First-principles data

HoMgGe (P-62m), (11-20) surface by r²SCAN => specific surface energy 1.04 J m-2
TlRb₃O₃(001) slab (P2₁/c, no. 14) by r²SCAN => specific surface energy 0.31 J m-2
NiAs-type manganese antimonide(112̄3) slab by r²SCAN => specific surface energy 0.83 J m-2
HfTe3 (P21/m), (001) surface by r2SCAN+D4 => specific surface energy 0.16 J m-2
VCu₃O₆(010) slab (Cmc2₁, no. 36) by r2SCAN+U (remark: may be polar) => specific surface energy 0.65 J m-2
SnSiSe4 (I-4), (100) surface by r²SCAN => specific surface energy 0.40 J m-2
Sn₂PdNa₆(0001) slab (R3̄m, no. 166) by LDA => specific surface energy 0.29 J m-2
Cu₂Sc₅(311) slab (C2/c, no. 15) by r²SCAN => specific surface energy 1.42 J m-2
WNb₁₂Bi₃O₃₆(001) slab (P1, no. 1) by r²SCAN => specific surface energy 0.83 J m-2
Mg₄GeN₄(010) slab (P1̄, no. 2) by r²SCAN => specific surface energy 1.68 J m-2
ordered Hf₀.₂Zr₀.₈C(112) slab (I4/mmm, no. 139) by PBEsol => specific surface energy 2.26 J m-2
AlHf₄C₂(001) slab (Cmcm, no. 63) by PBEsol => specific surface energy 2.11 J m-2
CuNiSb₂(101̄0) slab (P3̄m1, no. 164), no spin by r²SCAN => specific surface energy 0.72 J m-2
tetragonal dimanganese boride(101) slab by r²SCAN => specific surface energy 2.35 J m-2
1H-AlCaSi(101̄2) slab by r²SCAN => specific surface energy 0.99 J m-2
CoZrPa(130) slab (Fddd, no. 70), no spin by r²SCAN => specific surface energy 1.84 J m-2
BiTlP₂S₆(102) slab (P2₁, no. 4) by r2SCAN+rVV10 => specific surface energy 0.31 J m-2
garnet-type La₃Lu₂Ga₃O₁₂(110) slab by r²SCAN (remark: perhaps lowered by a distortion) => specific surface energy 1.75 J m-2
Ir₄Na₃Ge₄(110) slab (I4̄3m, no. 217) by r²SCAN => specific surface energy 1.17 J m-2
Zr2SeS2 (Fddd), (111) surface by r²SCAN => specific surface energy 0.65 J m-2
Ti₁₁Ba₂O₂₄(100) slab (P1, no. 1) by r²SCAN => specific surface energy 0.78 J m-2
B2 ZnSc(111) slab (Pm3̄m, no. 221) by r2SCAN+rVV10 => specific surface energy 1.77 J m-2
PtAs(101̄1) slab (P6₃/mmc, no. 194) by r²SCAN => specific surface energy 0.55 J m-2
ordered Mg₀.₂₅Cd₀.₇₅Se(120) slab (Pmn2₁, no. 31) by r2SCAN+rVV10 => specific surface energy 0.48 J m-2
Sn₃AuCa₃(112) slab (Imm2, no. 44) by r²SCAN => specific surface energy 0.60 J m-2
GaMnV₆(112̄3) slab (R3̄m, no. 166) by r²SCAN => specific surface energy 2.54 J m-2
La₃₂GeN₃₁(210) slab (Pm3̄m, no. 221) by r²SCAN => specific surface energy 0.74 J m-2
Ti₂ZrPb₃O₉(001) slab (Pmm2, no. 25) by r²SCAN => specific surface energy 0.66 J m-2
Cu₁₀MgY(0001) slab (R3m, no. 160) by r²SCAN => specific surface energy 1.41 J m-2
Ga₈Cd₁₅Ag₈GeS₃₂(011̄) slab (P1, no. 1) by r²SCAN => specific surface energy 0.31 J m-2
As₂TeSe₆(111) slab (C2/m, no. 12) by r2SCAN+D4 => specific surface energy 0.20 J m-2
BiNd₃O₆(111) slab (Ia3̄, no. 206) by r²SCAN => specific surface energy 0.72 J m-2